We ran HSE06@PBE on NaTaN2 in R-3m (-2.4% biaxial strain in the (11-20) plane) and found that its calculated Eg^dir is 2.940 eV.